Computed values

LaY2B6 (space group R-3m), +2% biaxial strain in the (0001) plane
functional: HSEsol
calculated VBM–CBM gap: 0.0 eV